* KAu2Bi4 (P42/mnm), (201) surface: r2SCAN+rVV10 surface energy per unit area 0.48 J/m2
* orthorhombic AgCu₂PS₄ (Pmn2₁, No. 31): HSE06+D3 calculated minimum direct band gap 2.83 eV, calculated band gap in the presence of spin-orbit coupling 2.64 eV, crystal density 4.56 g/cm3, energy relative to the most stable decomposition products -5 meV per atom
* SrAlSiN3 (P21): r²SCAN formation energy -1.47 eV per atom
* tetragonal Hf₂ZrN₄ (I4̄2d, No. 122): r²SCAN crystal density 10.98 g/cm3, energy relative to the most stable decomposition products 83 meV per atom, cohesion energy 7.14 eV per atom
* orthorhombic RuW₁₇Se₃₆ (Amm2, No. 38), ISPIN = 1: HSE06+D3 crystal density 9.86 g/cm3
* hexagonal ordered GaSe₀.₇₅S₀.₂₅ (P6̄m2, No. 187), scheme: MBD-FI, parts: layers: HSE06 without dispersion (on r2SCAN+D3's structures) E_exf (HSE06, no dispersion) -2.1 meV/Å^2
* monoclinic Y₁₂In₁₁GaS₃₆ (Pm, No. 6): HSE06+D3 atomic volume 26.0 Å^3/atom
* monoclinic calcium metavanadate (CaV₂O₆) (C2/m, No. 12): r²SCAN crystal density 3.57 g/cm3, energy relative to the most stable decomposition products 7 meV per atom, cohesion energy 5.97 eV per atom
* CaZn11 (I41/amd), elements: metals: GGA-PBEsol ΔE for the lowest-energy site swap of two unlike atoms 3.16 eV
* SrMg8Hg3S12 (P1), (11-1) surface: r²SCAN surface energy per unit area 0.52 J/m2
* C15 ZrW₂, (100) slab: r²SCAN surface energy per unit area 3.34 J/m2
* BaSrFe4O8 (P-31m): r2SCAN+U bulk modulus B0 95 GPa
* CuCdF4 (I4/mcm), element: Cu: r2SCAN+U+V (U and V by linear response) highest r2SCAN+U+V on-site magnetic moment 0.81 μ_B
* cubic YNi₂ (Fd3̄m, No. 227), (331) slab, ISPIN = 1: r²SCAN work function φ 3.32 eV
* rhombohedral Lu₂Co₃Al (R3̄m, No. 166): r²SCAN crystal density 9.75 g/cm3, energy relative to the most stable decomposition products 15 meV per atom, cohesion energy 4.71 eV per atom, total density of states (TDOS) at EF 0.67 per eV per atom
* monoclinic SrYScTe₄ (P2/m, No. 10), (110) slab: r²SCAN surface energy per unit area 0.42 J/m2
* Hf2ZrNi4Si4 (Immm), interstitial B: r²SCAN E_bind (single B interstitial) -1.67 eV, ΔV on adding one B atom 7.5 Å³, change in the cell's net magnetic moment due to a single boron interstitial 0.00 μ_B
* orthorhombic AgPbSbTe₃ (Imm2, No. 44): HSE06 with spin-orbit coupling SOC-induced band gap narrowing (HSE06) 0.00 eV
* rhombohedral Zr₃Pd₄ (R3̄, No. 148), (145̄0) slab: r²SCAN work function φ 3.99 eV
* tetragonal UCo₂Si₂ (I4/mmm, No. 139): r2SCAN, from the Fermi surface directionally averaged Drude plasma energy 3.88 eV
* orthorhombic gadolinium scandate: r2SCAN+rVV10 elongation of the equilibrium crystal habit 1.06, flatness of the crystal's equilibrium form 1.02, weighted surface energy of the Wulff shape 1.592 J/m2, 5 nm particle formation energy -3.719 eV per atom
* orthorhombic SrNdCuS₃ (Pnma, No. 62): r²SCAN bulk modulus B0 71 GPa
* orthorhombic CaLu₂S₄ (Pnma, No. 62): r²SCAN crystal density 5.42 g/cm3, energy relative to the most stable decomposition products -12 meV per atom, cohesion energy 5.58 eV per atom [experiment: density 5.41 g/cm³ (orthorhombic)]
* Al2AsP (P-4m2): r²SCAN crystal density 3.06 g/cm3, energy relative to the most stable decomposition products 7 meV per atom, cohesion energy 4.04 eV per atom